Na2Mn3Cl8 (space group C2/m, #12) was studied in r²SCAN, where its magnetic moment equals 0.0 μ_B/atom. Within r²SCAN, CuMnO2 (space group C2/m, #12) is found to have a crystallographic density D_x of 5.54 g cm⁻³, an energy relative to the most stable decomposition products of 22 meV/atom, an energy of cohesion of 4.70 eV/atom and a Fermi-level density of states of 0.07 per eV per atom. Measurements on it find a density of 5.34 g/cm³ (crednerite). NaNb3Se6 (space group P6322, #182) was studied in r²SCAN+rVV10, where its crystallographic density D_x equals 5.45 g cm⁻³, its energy relative to the most stable decomposition products equals -3 meV/atom, its energy of cohesion equals 4.88 eV/atom and its Fermi-level density of states equals 0.42 per eV per atom. Within a learned potential, on a structure that the potential relaxed and DFT didn't, trititanium tetranitride (space group C2/m, #12) is found to have a mean atomic volume of the structure optimised with a machine-learned potential and not with DFT of 10.52 A^3/atom, a MLIP formation energy (MLIP-relaxed structure, no DFT relaxation) of -1.417 eV/atom and a MLIP energy above competing phases (MLIP-relaxed structure, no DFT relaxation) of 129 meV/atom.